First-principles data

Task: estimate the DD-PBE0 on HSE06 geometries result for the complex formed by a Sn dopant on a Si site and a S dopant on an O site in α-quartz SiO2 (charge +3, spin 1/2, about C1 symmetry, nucleus: Si with 4 O at 1.57 to 1.75 Å, 2.95 Å from the atom with the most spin) (remark: the isotropic part lacks core polarization).
Answer: isotropic hyperfine constant a(²⁹Si) 2.53 MHz and ²⁹Si dipolar hyperfine coupling T (A∥ = a_iso + 2T) -0.35 MHz

Task: estimate the r²SCAN on HSE06 geometries result for the complex formed by a Nb dopant on a Hf site and a F dopant on an O site in m-HfO2 (charge 0, spin 1, on the O site with 3 Hf at a mean 2.08 Å, about C1 symmetry, nucleus: Nb with 6 O at 2.09 to 2.27 Å and 1 F at 2.22 Å, part of the defect and with the most spin) (remark: transition-metal guests' couplings missed their lab check; the orbital term is left out, and may be large; in a test radical the isotropic part was over 25% off the all-electron value).
Answer: axial part (A∥ − A_iso)/2 of the niobium-93 hyperfine tensor -23.3 MHz

Q: What does LDA give for perovskite LaLuO3 ((111) film at -2% biaxial strain, space group P21/c, pseudocubic axes a ≤ b ≤ c) (remark: not checked against measurements)?
A: The unit-cell dimension a is 4.046 Å, the b lattice parameter is 4.099 Å, the cell length c is 4.099 Å, the unit-cell volume per formula unit (V/Z) is 67.89 Å^3, the mean bridging-anion bond angle between neighbouring octahedra is 142.6 deg and the maximum deviation from 90° of the angles between lattice vectors is 2.1 deg.

Task: estimate the RPBE-D3(0) on r²SCAN+rVV10 geometries result for one H atom on free-standing monolayer 1H-MoS2 with one S vacancy in the upper face (remark: r2SCAN+rVV10 missed the one such barrier measured; partly strain, at r2SCAN+rVV10's lattice constant).
Answer: translocation barrier from the upper-side landing site 2.00 eV, translocation barrier from the lower-side landing site 0.71 eV, energy at the translocation transition state referenced to the gas-phase atom -0.50 eV, energy at the through-sheet transition state with respect to half a H2 molecule 1.78 eV and relative energy of the penetration transition state, pristine-sheet adatom reference 0.18 eV

Q: What does HSE06-D3(BJ)//r²SCAN+rVV10 give for the reaction O-H* + ZnMe2 → O-ZnMe* + CH4 (first ligand exchange) on hydroxylated α-Al2O3(0001), with 15.3 bridging OH per nm² (A_cell = 1.37 nm²)?
A: The lowest unoccupied energy level of the product slab with respect to vacuum, without any gaseous by-product is -1.00 eV.

Q: What does HSE06-D3//r²SCAN+rVV10 give for HCOOH on Ge(100)-(2×1) where every dimer carries one OH on one atom and one H on the other, the OH always on the same side of the row (0.78 intact molecules per nm²) (remark: not checked against measurements)?
A: The E_ads (negative for stable adsorption) is -0.81 eV.

Task: estimate the r²SCAN on HSE06 geometries result for the complex formed by a vacant Hf site and a W dopant on a Hf site in ordered Hf0.5Zr0.5O2 in Pc (polar orthorhombic phase, Hf and Zr in alternate (001) planes, charge -3, spin 1/2, about C1 symmetry, nucleus: Zr with 7 O at 2.03 to 2.26 Å, 3.42 Å from the atom with the most spin) (remark: hardly checked against measurements for such a metal; the isotropic part lacks core polarization; in a test radical the isotropic part was over 25% off the all-electron value).
Answer: anisotropic component (A∥ − A_iso)/2 of the ⁹¹Zr hyperfine tensor -0.60 MHz

Task: estimate the HISS result for an In dangling bond (backed by two P and one O) with added OH near the interface of Al2O3 on In-terminated InP(001) (bottom cation-terminated (001) InP/Al2O3 interface #2, site 0.3 Å into InP) (remark: one site in one model; the site was built around H, so may be tight; a lower structure may be missing; the passivant also bonds to other atoms; not checked against measurements).
Answer: BE relative to a free OH radical (positive = bound), charge state 0 initial and final 4.29 eV

Q: What does PBEsol on r²SCAN+rVV10 geometries give for a short-circuited Rh(110)/Hf0.5Zr0.5O2(001)/Rh(110) capacitor with a polar Pca2_1 film (single-domain ordered-alloy film of 8 cation layers, abrupt interfaces, fcc-Rh coherently strained to the film, cubic fluorite as the polarization reference) (remark: the same calculation in r2SCAN+rVV10 missed its lab check; includes any change in the interface's bonding)?
A: The change in electron Schottky barrier height on polarization reversal (P away from minus toward the electrode) is -0.39 eV.

Q: What does ωB97X-D3(BJ) give for gaseous TeCl(OtBu) (name: (tert-butoxo)chlorotellurium)?
A: The zero point energy (ZPE) is 3.474 eV.

Task: estimate the rev-vdW-DF2 result for atomic H adsorbed on Ni/Si-terminated NiSi(111) precovered with 1.9 (EtCp) per nm² (slab cell with a surface area of 1.54 nm²).
Answer: shortest H-Si distance (adsorbate H, surface Si) 1.51 Å

Q: What does r²SCAN on HSE06 geometries give for C on O's site next to N on O's site in monoclinic ZrO2 in P21/c (charge +2, spin 1/2, on the O site with 3 Zr at a mean 2.09 Å and the O site with 3 Zr at a mean 2.09 Å, about C1 symmetry, nucleus: Zr with 6 O at 2.04 to 2.29 Å and 1 C at 2.41 Å, 2.41 Å from the atom with the most spin) (remark: hardly checked against measurements for such a metal; the orbital term is left out, and may be large; the isotropic part lacks core polarization; in a test radical the isotropic part was over 25% off the all-electron value)?
A: The anisotropic component (A∥ − A_iso)/2 of the ⁹¹Zr hyperfine tensor is -4.67 MHz.

Q: What does r²SCAN give for interstitial Pd in Al7BN8 in Cm (an ordered alloy) (remark: the spin is unsure; a lower state may be missing)?
A: The no. of unpaired e⁻ (charge +4) is 0.0, the no. of unpaired e⁻ (charge +2) is 0.0, the no. of unpaired e⁻ (charge +1) is 1, the no. of unpaired e⁻ (charge 0) is 0.0 and the Pd site-projected magnetic moment inside the PAW augmentation sphere, defect charge +1 is 0.47 μ_B.

Task: estimate the HSE result for the complex formed by a vacant In site and a Si dopant on an In site in cubic InP in F-43m (charge -1, spin 1/2, about C1 symmetry, nucleus: In with 4 P at 2.55 to 2.57 Å, 2.56 Å from the atom with the most spin) (remark: the isotropic part lacks core polarization).
Answer: principal ¹¹⁵In hyperfine coupling constant of smallest magnitude -90.1 MHz, indium-115 hyperfine tensor eigenvalue with the second-largest absolute value -92.7 MHz and largest-magnitude principal component of the indium-115 hyperfine interaction -98.0 MHz

Q: What does GGA-PBEsol give for the band of the symmetric Ru-Mo stretch of Mo bonded to three Cl and four Ru (mixed with the motion of the slab's own bonds; Mo-Cl stretch of Cl bonded to Mo and Ru; one mode per cell) at the reacting site after the step MoCl4* → MoCl3* + Cl* (earlier: MoCl5 dissociates at its bond to Cl) on bare Ru(0001) surface (1.0 nm² per periodic cell) (remark: not checked against measurements; the product may have lower forms)?
A: The per-cell infrared absorption intensity for light polarized normal to the surface is 0.0 km/mol.

Task: estimate the r²SCAN result for Ti on the Mo site at the (103)[010] symmetric tilt grain boundary in C11b MoSi2 (on the most open Mo site of the GB, 1 solute/0.99 nm²) (remark: not checked against measurements).
Answer: segregation energy E_seg (zero: solute substituting in bulk MoSi2, negative: bound) -0.54 eV

Q: What does r²SCAN+rVV10//rev-vdW-DF2 give for Si2H6* → SiH3SiH2* + H* on the Ni-terminated δ-Ni2Si(100) surface (b < a < c setting) with 5.7 Cl/nm² preadsorbed (slab cell with a surface area of 1.05 nm²) (remark: not checked against measurements; the layer rearranges into a higher form than its reference, and a lower one may exist; it may split as it lands; an adsorbate has partly split)?
A: The reaction energy at infinite separation of the adsorbed species is -0.74 eV.

Task: estimate the DD-PBE0 on r²SCAN geometries result for an extra Ir atom in amorphous SiOₓ with x = 1.5 (charge +1, mean over cells) (remark: not checked against measurements; the glass is a bond-switching model; an electronic state is unsure; a lower path may be missing).
Answer: migration energy barrier to a distance of 10 Å, referenced to the lowest site 4.90 eV

Task: estimate the r²SCAN result for cleavage through a sheet of interstitial C in the (100) plane of TiN in Fm-3m (2.79 C per nm² or 1 per 4 primitive cells of the plane, neutral cell, cut between atomic planes 2.12 Å apart, with Ti and N outermost on both sides).
Answer: traction at a rigid opening displacement of 2.2 Å 2.19 GPa

Task: estimate the ωB97M-V/SMD//B3LYP-D4 with no outer waters result for the aqueous half-reaction [SbF4(OH)2]⁻ + 2 H⁺ + 2 e⁻ ⇌ [SbF4(H2O)]⁻ + H2O (remark: this method missed its lab check; the method's mean absolute error on like measurements is 0.49 V).
Answer: E⁰ vs. standard hydrogen electrode 0.48 V

Task: estimate the HSE result for Pt on Si's site next to interstitial Na in diamond cubic Si in Fd-3m (charge 0, spin 1/2, about C1 symmetry, nucleus: Na with 9 Si at 2.51 to 2.83 Å and 1 Pt at 2.67 Å, part of the defect, 2.67 Å from the atom with the most spin) (remark: the ground state is unsure; the isotropic part lacks core polarization).
Answer: ²³Na A-tensor eigenvalue with the smallest absolute value 0.66 MHz, A(²³Na) principal component of intermediate magnitude -0.82 MHz and largest-magnitude principal value of the ²³Na hyperfine tensor -0.97 MHz

Q: What does r²SCAN+rVV10 give for the band of the O-H stretch of hydrogen-bonded OH bonded to two Zn (one mode per cell) at the reacting site after the step O-H* + O-WF5* → (O)2WF4* + HF (earlier: WF6 binds at O-H and loses F as HF) on amorphous InGaZnO4 with 6.9 OH/nm² (1.2 nm² per periodic cell) (remark: such values missed their lab check in r2SCAN+rVV10; one small patch, and a learned potential made the glass; the product may have lower forms; rough for a hydrogen-bonded group)?
A: The anharmonic wavenumber estimated from a Morse potential is 3406 1/cm.

Q: What does harmonic transition-state theory on r²SCAN+rVV10//rev-vdW-DF2 give for the surface reaction CH3OH(ads) → CH3(ads) + OH(ads) on CO-covered Ir(111) (3.9 CO per nm²) (slab cell with a surface area of 1.03 nm²) (remark: the same calculation in rev-vdW-DF2 missed its lab check on clean surfaces' barriers)?
A: The log10 k_f(200 °C) in s⁻¹ is -8.1, the log10 k_f(300 °C) in s⁻¹ is -4.4, the log10 k_f(400 °C) in s⁻¹ is -1.7, the log10(k_rev/s⁻¹) at 300 °C, per site at unit coverages is -4.7 and the log10(s_r) at 300 °C, with s_r the reactive sticking coefficient without blocking by the layer is -14.3.

Q: What does r²SCAN+rVV10 give for the band of the Mo-Cl stretch of Cl bonded to Mo (one mode per cell) at the reacting site after the step MoO2Cl2 → MoO2Cl* + Cl* on bare Cu(111) surface (0.9 nm² per periodic cell) (remark: not checked against measurements; the product may have lower forms)?
A: The per-cell infrared absorption intensity for light polarized normal to the surface is 33 km/mol.